Q: What does WC give for tetragonal MgAg6Al in P4/mmm?
A: The volume is 16.7 Å³/atom.

Q: What does MACE-MPA-0 (machine-learned potential) give for orthorhombic Ba4Sr6CoPd in Pmmm?
A: The lowest optical phonon at the zone centre (negative if imaginary) is 16.88 cm⁻¹.

Task: estimate the r2SCAN result for orthorhombic InGa6As5P2 in Imm2.
Answer: electron effective mass 0.06 m_e

Task: estimate the LAK result for a sheet of ScSbSe3.
Answer: electron effective mass 0.44 m_e